DFT results

yttrium orthoscandate [Ibca], sulfur interstitial defect by r²SCAN, against HSE06's band edges => donor CTL below the CB minimum 3.27 eV, E$_A$ − E$_V$ 2.61 eV, deepest defect level measured from the nearest band edge 2.61 eV
MgTiPt2 [P4/mmm], (102) surface by r2SCAN meta-GGA => work function 4.2 eV
InAl$_2$N$_3$ [P6$_3$mc] by r2SCAN meta-GGA => ΔE$_f$ -1.0 eV atom⁻¹
enargite-type copper selenophosphate by r2SCAN meta-GGA => ΔE$_f$ -0.2 eV atom⁻¹